Computed values

elementary step SiH3N(CH3)2* → N(CH3)2* + SiH3* over the Si termination of NbSi2(10-12) covered by an additional 13.7 Si atoms per nm², supercell area of 1.53 nm²
functional: r²SCAN+rVV10//rev-vdW-DF2
remark: the same calculation in rev-vdW-DF2 missed its lab check on clean surfaces' barriers; the layer has a lower arrangement that the search missed; the surface itself rearranges; it binds differently on the clean surface
transition-state energy relative to that on the clean surface, both referenced to the gas phase: 0.89 eV

baddeleyite (ZrO2), pair made of a Sc-for-Zr substitution and an O vacancy, energetically preferred configuration in each charge state
functional: HSE06
remark: not checked against measurements
defect relaxation volume in charge state +1 at E_F = E_VBM: -1.2 Å^3
relaxation volume of the defect with charge +1, electron chemical potential at the CBM: -1.8 Å^3
dΔE_f/dε for (001) in-plane biaxial strain (positive in tension), q = +1, ε_F = 0 at the VBM: 40 meV/%
strain derivative of the defect formation energy under uniaxial tension along [100], charge state +1, Fermi level at the VBM: 20 meV/%

ligand redistribution VOCl3(g) + SiH2I2(g) → VOCl2I(g) + SiH2ClI(g)
functional: ωB97X-D3(BJ)
activation entropy at 298 K and 1 bar relative to the separated reactants on the singlet surface: -181.7 J/(mol K)
ZPE correction to the singlet barrier height measured from the isolated reactants: 3.1 kJ mol⁻¹

sigma-5 (310)[001] symmetric tilt grain boundary in fcc Cu with La impurity, Cu substitutional site, 1.1 Å off the boundary plane, 1 solute/0.81 nm²
functional: r²SCAN
remark: this method missed its lab check
segregation energy ΔE_seg from a bulk Cu substitutional site (negative if bound): -1.50 eV

added Co atom in a-La2Hf2O7, total cell charge 0, mean over cells of the lowest-energy site
functional: r²SCAN
remark: a learned potential made the glass
q_Bader(Co): 0.22 e
net magnetic moment (spin): 1 Bohr magnetons

Si, pair made of an Au substitutional and a Bi substitutional, charge +1, spin 3/2, about C3v symmetry, nucleus: Si with 4 Si at 2.35 to 2.36 Å, 5.69 Å from the atom with the most spin, mean of 3 alike
functional: r²SCAN on HSE06 geometries
remark: the ground state is unsure; the isotropic part lacks core polarization
isotropic part of the ²⁹Si hyperfine tensor: -7.94 MHz
anisotropic part b of the silicon-29 hyperfine interaction (where A∥ = a + 2b): -1.79 MHz

AlRh in No. 221, vacancy-mediated K diffusion, on the Rh sublattice, in a pair with one Rh vacancy
functional: RPBE on r²SCAN geometries
remark: not checked against measurements; an upper bound; activation energies built on it missed their lab check
migration barrier in all three dimensions: 2.93 eV
highest saddle-point energy for solute jumps, relative to the most stable solute–vacancy pair: 0.52 eV

bixbyite In2O3 in No. 206, Mo-for-In substitution, charge +2, spin 1/2, on the In site with 6 O at a mean 2.19 Å, about C2 symmetry, nucleus: In with 6 O at 2.10 to 2.44 Å, 3.44 Å from the atom with the most spin, mean of 2 alike
functional: PBEsol on HSE06 geometries
e²Qq/h of ¹¹⁵In: -88.8 MHz
spin density integrated over the atom's Voronoi cell: 0.002 electrons

surface step HCOOH* → HCO* + OH* on Rh (111) precovered by 1.9 (Cp) per nm², supercell area of 1.57 nm²
functional: harmonic transition-state theory on rev-vdW-DF2
remark: this method missed its lab check on clean surfaces' barriers; any barrier to entering the layer is left out
log10 of the unblocked reaction probability per gas-surface encounter at 300 °C (no blocking by the layer): -1.4

GaN, pair made of a Li-for-Ga substitution and a P-for-N substitution, charge +1, spin 1/2, about C1 symmetry, nucleus: Ga with 4 N at 1.93 to 1.99 Å, 3.01 Å from the atom with the most spin
functional: DD-PBE0 on HSE06 geometries
remark: this charge is never the stable one
C_Q(⁶⁹Ga): 16.6 MHz
spin density integrated over the atom's Voronoi cell: 0.004 electrons

amorphous In-Zn mixed oxide with a molar In-to-Zn ratio of 1:2, O atom (bonded to 1 In and 3 Zn; 3.02 Å from the defect) at an O vacancy (charge 0; the missing O was bonded to 2 In and 1 Zn; nearest metals Zn at 1.6 Å, In at 1.7 Å, In at 1.8 Å, In at 3.3 Å and Zn at 3.6 Å)
functional: r²SCAN
remark: such values missed their lab check; a learned potential made the glass; the sign means little, as η is near 1
oxygen-17 quadrupolar coupling C_Q: -2.36 MHz
quadrupole asymmetry parameter η: 0.90

cubic diamond (C), Ar in an interstitial position, zero net charge
functional: HSE06 (partly with r²SCAN force constants) + T-matrix and Boltzmann transport
remark: the same calculation in r2SCAN missed its lab check; from a small supercell, whose images affect the defect strongly
κ_lat(300 K) at a defect concentration of 1×10¹⁷ cm⁻³: 2590 W/mK
κ_L at 300 K with 1 × 10¹⁸ defects/cm³: 2430 W/mK
κ_L at 300 K with 1 × 10¹⁹ defects/cm³: 1660 W/mK
lattice thermal conductivity (LTC) with 1 × 10^20 defects/cm^3 at T = 300 K: 671 W/mK

gas-phase reaction HfCpCl3 + Si(NH2)(OSiH3)3 → Hf(NHSi(OSiH3)3)CpCl2 + HCl, second reactant: a molecular model of an amino group on oxide; surface modeled: silicon oxynitride
functional: PW6B95-D3(BJ)//ωB97X-D3(BJ)
remark: not checked against measurements; the new group bends back onto the metal, which a surface may not allow
ΔH_rxn at 298 K: 38.5 kJ mol⁻¹

H2 adsorbed on Mo(110) precovered with 3.6 PF3 per nm², 1.12 nm² cell
functional: optB88-vdW//rev-vdW-DF2
remark: the same calculation in rev-vdW-DF2 missed its lab check on clean surfaces; it may split as it lands
adsorption energy (negative values indicate binding): -0.46 eV

gas-phase dissociation PMe2(NHtBu) → PMe(NHtBu) + CH3
functional: CCSD(T)//ωB97X-D3(BJ)
remark: not checked against measurements
D_0: 2.94 eV

a shorted capacitor of polar (Pca21) Hf0.5Zr0.5O2 (001) between N-ended HfN(111) electrodes, 8 cation planes thick, ordered alloy, rock-salt HfN strained to fit the film, abrupt single-domain model, polarization counted from cubic fluorite
functional: PBEsol with a finer k-mesh on r²SCAN+rVV10 geometries
remark: the same calculation in HSE06 missed its lab check; the electrode is strained by up to 5.3%; an electrode reconstructed; sensitive to spin
conduction-band offset from the electrode Fermi level (P away from the interface): 1.10 eV
φ_Bn at the interface where P points from the film into the electrode: 0.49 eV
hole Schottky barrier height with polarization pointing away from the interface: 2.91 eV
φ_Bp at the interface where P points from the film into the electrode: 3.51 eV

SiH3SiH2* on Si-terminated C54-TiSi2(111) with 1.7 preadsorbed C6H6* per nm², supercell area of 1.82 nm²
functional: rev-vdW-DF2
remark: this method missed its lab check on clean surfaces; the clean surface's cell may differ in width
change in adsorbate binding energy from the clean surface (positive = weakened, negative = strengthened): -0.07 eV

In-Ga-Zn oxide (amorphous, 1:2:1 metal atomic ratio), O atom (bonded to 2 In, 1 Ga and 1 Zn; to 2 In and 1 Ga without the defect; 3.93 Å from the defect) at an O vacancy with two H 2.2 and 4.7 Å away (charge +2; as one H on metal and a hydroxyl; the missing O was bonded to 2 In, 1 Ga and 1 Zn; the metals nearest to the vacant site are Zn at 2.0 Å, Ga at 2.1 Å, In at 2.5 Å, In at 2.9 Å and Ga at 3.2 Å)
functional: r²SCAN
remark: such values missed their lab check; a learned potential made the glass
oxygen-17 quadrupolar coupling C_Q: 3.77 MHz
quadrupole asymmetry parameter η: 0.17

MgO in Fm-3m, Pd on Mg's site, charge -1, spin 1/2, about D4h symmetry, nucleus: Mg with 6 O at 1.99 to 2.12 Å, 4.23 Å from the atom with the most spin, mean of 4 alike
functional: r²SCAN on HSE06 geometries
remark: the isotropic part lacks core polarization
²⁵Mg Fermi contact term a_iso: -3.31 MHz
anisotropic ²⁵Mg hyperfine coupling constant b (A∥ = a + 2b): -0.33 MHz

reaction Ni(Me-amd)2* → Ni(CH3NC(CH3)NCH2)(Me-amd)* + H* on Al/Ni-terminated NiAl(110) precovered with 11.0 H per nm², 1.64 nm² cell, Me-amd: N,N'-dimethylacetamidinate
functional: r²SCAN+rVV10//rev-vdW-DF2
remark: the same calculation in rev-vdW-DF2 missed its lab check on clean surfaces' barriers
reaction barrier measured from the adsorbed reactant: 2.01 eV
E_a,app (from the gas-phase reactant): -1.40 eV

HfCp(NMe2)3 adsorbed on bare β-Si3N4(0001), coverage 0.67 per nm², reacted: split into HfC11H22N3 (on N and Si) and H (on N), 1 C-H bond opened
functional: RPBE-D3//r²SCAN+rVV10
remark: not checked against measurements; the surface is metastable, as it has a lower form; other products may be lower
ΔE_ads, reactive, from the gas phase (exothermic < 0): -5.34 eV

In-Ga-Zn oxide (amorphous, 5:1:6 metal atomic ratio), O atom (bonded to 1 In, 1 Ga and 1 Zn at 1.79 to 2.05 Å), quenched, defect-free, sample ID 6
functional: r²SCAN
remark: such values missed their lab check; a learned potential made the glass
oxygen-17 quadrupolar coupling C_Q: 5.04 MHz
quadrupole asymmetry parameter η: 0.43

3C-SiC, Ru-for-Si substitution, 3C polytype, charge +1, spin 1/2, about D2d symmetry, nucleus: Ru with 4 C at 1.96 Å, part of the defect and with the most spin
functional: r²SCAN on HSE06 geometries
spin density integrated over the atom's Voronoi cell: 0.651 electrons

HfF4(100) facet, ligand transfer F* + WCl6 → Cl* + WFCl5, which hands Cl to a top Hf atom (originally bonded to 6 F), 1.52 nm² supercell
functional: HSE06-D3(BJ)//r²SCAN+rVV10
remark: r2SCAN+rVV10 missed its lab check on barriers; a more strongly bound state lies off this path
highest overall barrier between any state and a later state, with the desorption step counted: 0.95 eV

α-quartz GeO2 in No. 152, pair made of an Al-for-Ge substitution and an O vacancy, charge 0, spin 1/2, about C1 symmetry, nucleus: O with 2 Ge at 1.73 to 1.77 Å, 1.77 Å from the atom with the most spin
functional: HSE06
¹⁷O A_iso: -104 MHz
anisotropic part b of the ¹⁷O hyperfine interaction (A∥ = a_iso + 2b): -12.4 MHz
C_Q(¹⁷O): -7.99 MHz
η: 0.46
spin density integrated over the atom's Voronoi cell: 0.082 electrons
N_s↑ − N_s↓ in the atom's PAW sphere: 0.012 electrons

amorphous form of Ga2O3, Ga atom (neighbours O at 1.88, 1.91 and 1.91 Å; nearest metal Ga at 3.00 Å; 3.88 Å from the defect) with the most spin in its sphere at an O vacancy holding one H (charge 0; as H on metal; the missing O was bonded to 3 Ga; nearest metals Ga at 1.9 Å, Ga at 2.1 Å, Ga at 2.1 Å, Ga at 3.1 Å and Ga at 3.6 Å)
functional: r²SCAN
remark: not checked against measurements; a learned potential made the glass; this method's Ga and In couplings were 30 to 70% too small in two measured radicals; the isotropic part lacks core polarization; this form is never the stable one in HSE06
isotropic component of the ⁶⁹Ga hyperfine coupling tensor: 4237 MHz
⁶⁹Ga principal HFCC (smallest in magnitude): 4177 MHz
intermediate-magnitude ⁶⁹Ga A-tensor principal component: 4181 MHz
largest-magnitude principal value of the ⁶⁹Ga hyperfine tensor: 4353 MHz

clean (11-20) surface of AlN, reaction Ga(C2H5)3(g) → Ga(C2H5)2* + C2H5* (dissociative adsorption; Ga(C2H5)2 goes to the N atom and C2H5 to the Al atom) at two bonded surface atoms (bare Al and bare N), cell area 1.07 nm²
functional: transition-state theory on r²SCAN+rVV10
remark: this method missed its lab check on barriers; a lower path may exist
base-10 log of the elementary-step rate constant, in s⁻¹, from the adsorbed initial state at 1100 °C: 11.1
base-10 log of the elementary-step rate constant, in s⁻¹, from the adsorbed initial state at 1350 °C: 11.4
base-10 log of the elementary-step rate constant, in s⁻¹, from the adsorbed initial state at 1600 °C: 11.6

H interstitial near the interfaces of a Hf0.5Zr0.5O2/SiO2/Si(001) gate stack, depth 1.3 Å in a-SiO2 from interface 1, top Si(001) face/SiO2, binds to 1 Si in charge state +1 and to 1 Si in charge state -1
functional: TASK
remark: one site in one model; its rebonding leaves an atom further out short of a bond; not converged with the cell's size; its depth differs with its charge; the same calculation in HSE06 missed its lab check
trap energy E_T − E_V for the 0/-1 transition, referenced to the Si valence band: 0.34 eV

clean TiN(100), O atom (in C11H10Co2O5; bonded to C, and to Ti of the surface; O-C 1.21 Å, O-surface Ti 2.08 Å) of the adsorbed product of the step CCTBA → CO* + C11H10Co2O5* (CCTBA dissociates at its Co-C bond), coverage = 0.86/nm2
functional: r²SCAN+rVV10
remark: the product may have lower forms
height relative to the topmost heavy atom of the surface before adsorption: 2.0 Å

InP, Sc-for-In substitution, charge 0, atom: P with 1 Sc at 2.55 Å and 3 In at 2.56 Å, 2.5 Å from the defect
functional: r²SCAN
net Bader charge on P in the ground state: -1.05 e
change in P Bader charge relative to the perfect crystal: -0.23 e

Zn and Ge co-doped wurtzite AlN (12.5% and 12.5% of cation sites, respectively), zero stress, one Al36Zn6Ge6N48 SQS supercell, coherent switching path through the planar layered-hexagonal structure
functional: r²SCAN+rVV10
remark: this method missed its lab check; real films switch at far lower fields
forward-switching intrinsic E_c, from the steepest gradient of the energy–polarization path: 36.4 MV/cm
intrinsic coercive field for backward switching, from the steepest slope of the energy path: 35.7 MV/cm

amorphous Ga-Zn oxide (Ga:Zn = 5:1), O atom (neighbours Ga at 1.80 Å (which has 4 O), Ga at 1.92 Å (6 O), Zn at 1.95 Å (4 O)), defect-free, quenched sample 7
functional: LAK ΔSCF on r²SCAN geometries
remark: not checked against measurements; a learned potential made the glass
O 1s BE shift vs. mean O BE of the defect-free film: -0.35 eV